{"formula": "Co2Pd2Mn", "sg": "R3m", "xc": "PBEsol", "lattice parameter a [Å]": 2.668, "c-axis lattice parameter [Å]": 31.16, "density ρ [g cm⁻³]": 9.998, "average nearest-neighbor distance ⟨dNN⟩ [Å]": 2.507, "minimum distance from Co to its nearest neighbors [Å]": 2.405, "longest Co–X distance (X = first-shell neighbor) [Å]": 2.668}